First-principles data

Ir8PdZnB6 in Pmmm; DFT (r2SCAN); per-atom electron population of the occupied B(2p) states 2.5; normalized first moment of the occupied B 2p projected density of states about E_F -5.41 eV
AuCuTe2 in C2/m; r²SCAN+rVV10; Im ε_inter at ħω = 3 eV 8.2; Im ε_inter at ħω = 5 eV 9.2
Ga3Zn2Ag in Fddd; DFT (r2SCAN); plasma frequency 7.10 eV; rms Fermi velocity ⟨v_F²⟩^(1/2) 11.0 ×10⁵ m/s; ρ·λ 11.8 ×10⁻¹⁶ Ω m²; minimum plasma frequency 5.74 eV; largest principal value of ω_p 7.77 eV; figure of merit ρλ along the optimal transport axis 10.2 ×10⁻¹⁶ Ω m²
CuPd3Sr2Sb4 in P-4m2; DFT (r2SCAN); L* value 68; CIE 1976 a* coordinate 18; b* coordinate in CIELAB colour space 11; chroma C* 21
Al4GaMg in Cmmm; DFT (r2SCAN); C11 118 GPa; C12 59.6 GPa; C13 64.1 GPa; C22 109 GPa; C23 39.9 GPa; C33 117 GPa
U2CeCs3Te6 in C2/m; r²SCAN+rVV10; effective mass of electrons 0.89 mₑ
Be2Cm2GeO7 in P-42_1m; DFT (r2SCAN); d_NN(Be–O) 1.57 angstrom; d_NN(Ge–O) 1.75 angstrom; closest curium–oxygen separation 2.35 angstrom
Ag2ZnSn in P4/mmm; DFT (r2SCAN); plasma frequency 8.28 eV; rms Fermi velocity ⟨v_F²⟩^(1/2) 12.8 ×10⁵ m/s; ρ·λ 9.59 ×10⁻¹⁶ Ω m²; minimum plasma frequency 7.97 eV; largest principal value of ω_p 8.43 eV; figure of merit ρλ along the optimal transport axis 9.37 ×10⁻¹⁶ Ω m²